Computed values

Sc6GeTe2S3 (C2) was studied in DFT (r2SCAN), where its density of states within about 0.4 eV of the Fermi level equals 0.473 states/eV per atom, its shear modulus (Hill average) equals 48.77 GPa, its Young's modulus (Hill average) equals 121.7 GPa, its energy of mixing from Sc6GeS5 and Sc6GeTe5 in the C2/m structure equals 71.67 meV/atom, its Poisson's ratio (Hill average) equals 0.248 and its longitudinal speed of sound in a polycrystal equals 5.632 km/s.
Within DFT (r2SCAN), LaIr3Pt2 (P6/mmm) is found to have a density of states within about 0.4 eV of the Fermi level of 0.767 states/eV per atom.
Within DFT (r2SCAN), a neutral Ti antisite on the In site in Ti4ZnInN2 (P-6m2) (supercell size: 32 atoms) is found to have a density of states within about 0.4 eV of the Fermi level of 0.565 states/eV per atom.
Within DFT (r2SCAN), Al substituting for Sn (5-fold site) in Sr2MgIr4Sn3 (P-4m2) (8.33% Al) is found to have a density of states within about 0.4 eV of the Fermi level of 0.382 states/eV per atom.
bcc Au was studied in DFT-PBEsol, where its density of states within about 0.4 eV of the Fermi level equals 0.274 states/eV per atom.
TaMnNi5Rh (Pmmm) was studied in PBEsol+SOC, where its density of states within about 0.4 eV of the Fermi level equals 0.851 states/eV per atom, its largest spin moment on one atom equals 3.386 μB and its largest orbital moment on one atom, in size equals 0.032 μB.
Au at the Ni position in Ta3Ni (Pm-3n) (1 out of 8) was studied in optPBE-vdW, where its density of states within about 0.4 eV of the Fermi level equals 1.072 states/eV per atom.
Mn at the Ni position in NiFe (P63/mmc) (1 out of 18) was studied in DFT (r2SCAN), where its density of states within about 0.4 eV of the Fermi level equals 0.879 states/eV per atom, its spin polarisation near the Fermi level equals -65.90 % and its largest spin moment on one atom equals 3.539 μB.
Li at the Mg position in MgLaAu4Zn2 (R-3m) (1 out of 4) was studied in AM05, where its density of states within about 0.4 eV of the Fermi level equals 0.422 states/eV per atom.
Within BEEF-vdW, HfFe6Ga6 (Immm) is found to have a density of states within about 0.4 eV of the Fermi level of 0.602 states/eV per atom, a spin polarisation near the Fermi level of -22.10 % and a largest spin moment on one atom of 1.924 μB.
Ba2AgCu (Pmc21) was studied in DFT-PBEsol, where its density of states within about 0.4 eV of the Fermi level equals 0.692 states/eV per atom.
Within DFT (r2SCAN), a neutral La vacancy in LaPt2Zn2 (P4/mmm) (supercell size: 30 atoms) is found to have a density of states within about 0.4 eV of the Fermi level of 0.424 states/eV per atom.